Calculated properties

HSE predicts that the (100) surface of Cd5S2Se3 (Imm2) (4.2 Å film) has a specific surface energy of 0.3 J/m2.